Calculated properties

Within r2SCAN on HSE06 geometries, B at the Si position in 4H-silicon carbide (4H polytype, charge 0, spin 1/2, on the hexagonal site of Si, about Cs symmetry, nucleus: C with 3 Si at 1.86 Å, with the most spin) (remark: in a test radical the isotropic part was over 25% off the all-electron value) is found to have an isotropic ¹³C hyperfine coupling constant of 120 MHz and an axial component b of the carbon-13 hyperfine tensor (A∥ = a + 2b) of 51.6 MHz.

A substitutional Sn impurity neighboring the C interstitial in diamond cubic silicon (Fd-3m, #227) (charge -1, spin 1/2, about Cs symmetry, nucleus: C with 3 Si at 1.76 to 1.79 Å, part of the defect, 1.76 Å from the atom with the most spin) was studied in HSE (remark: probably depends on the cell's size), where its isotropic ¹³C hyperfine coupling constant equals -0.50 MHz, its axial component b of the carbon-13 hyperfine tensor (A∥ = a + 2b) equals 1.18 MHz, its integrated spin magnetization in the atom's Voronoi volume equals 0.006 electrons and its p-projected spin magnetization within the atom's PAW sphere equals 0.001 electrons.

Within DD-PBE0 on HSE06 geometries, a vacancy of C next to interstitial H in C (Fd-3m) (charge -2, spin 1/2, about Cs symmetry, nucleus: C with 4 C at 1.48 to 1.55 Å, 1.48 Å from the atom with the most spin, mean of 2 alike, the higher in isotropic coupling's size of 2 such) is found to have an isotropic ¹³C hyperfine coupling constant of -14.0 MHz, an axial component b of the carbon-13 hyperfine tensor (A∥ = a + 2b) of 0.82 MHz and an integrated spin magnetization in the atom's Voronoi volume of -0.004 electrons.

Within DD-PBE0 on HSE06 geometries, C at the O position neighboring Mg at the Si position in quartz (silica) (P3_221, #154) (charge -1, spin 1/2, about C1 symmetry, nucleus: C with 1 O at 1.40 Å, 1 Si at 1.79 Å and 1 Mg at 2.06 Å, part of the defect and with the most spin) is found to have an isotropic ¹³C hyperfine coupling constant of 98.8 MHz, an axial component b of the carbon-13 hyperfine tensor (A∥ = a + 2b) of 69.4 MHz and an integrated spin magnetization in the atom's Voronoi volume of 0.772 electrons.

Within PBEsol on HSE06 geometries, C at the O position neighboring C at the O position in monoclinic hafnia (charge -1, spin 1/2, on the O site with 4 Hf at a mean 2.20 Å and the O site with 3 Hf at a mean 2.08 Å, about C1 symmetry, nucleus: C with 1 C at 1.47 Å and 4 Hf at 2.12 to 2.35 Å, part of the defect, 1.47 Å from the atom with the most spin) is found to have an isotropic ¹³C hyperfine coupling constant of -1.34 MHz, an axial component b of the carbon-13 hyperfine tensor (A∥ = a + 2b) of 16.5 MHz and an integrated spin magnetization in the atom's Voronoi volume of 0.203 electrons.